At the r²SCAN level, orthorhombic platinum monosilicide (PtSi) (Cmcm) shows a principal EFG component V$_{zz}$ at the Si site of 3.31 ×10²¹ V/m² and an EFG asymmetry parameter η at the Si site of 0.87. At the r²SCAN level, orthorhombic Ti-In-Sn compound Ti$_6$InSn (Amm2) shows a principal EFG component V$_{zz}$ at the In site of 1.09 ×10²¹ V/m², an EFG asymmetry parameter η at the In site of 0.08, an In quadrupolar coupling constant C$_Q$ (absolute value) of 20.4 MHz, a highest pure quadrupole resonance frequency of indium of 3.40 MHz, a principal EFG component V$_{zz}$ at the Sn site of 2.21 ×10²¹ V/m² and an EFG asymmetry parameter η at the Sn site of 0.47. At the r2SCAN+rVV10 level, Rb3Y2TiTe6 (C2/m) shows a principal EFG component V$_{zz}$ at the Y site of 0.53 ×10²¹ V/m², an EFG asymmetry parameter η at the Y site of 0.31, a principal EFG component V$_{zz}$ at the Ti site of -7.70 ×10²¹ V/m², an EFG asymmetry parameter η at the Ti site of 0.56, a Ti quadrupolar coupling constant C$_Q$ (absolute value) of 46.0 MHz and a highest pure quadrupole resonance frequency of titanium of 9.54 MHz. At the r²SCAN level, tetragonal YVMnGe$_2$ (yttrium vanadium manganese germanide) (I-4m2) shows a principal EFG component V$_{zz}$ at the Y site of -2.62 ×10²¹ V/m², an EFG asymmetry parameter η at the Y site of 0.00, a principal EFG component V$_{zz}$ at the V site of -0.09 ×10²¹ V/m², an EFG asymmetry parameter η at the V site of 0.00, a V quadrupolar coupling constant C$_Q$ (absolute value) of 0.109 MHz and a highest pure quadrupole resonance frequency of vanadium of 0.023 MHz.